{"formula": "LiAcPuTe3", "sg": "P21/m", "xc": "r2SCAN+rVV10", "magnetic moment per atom [μB per atom]": 0.00}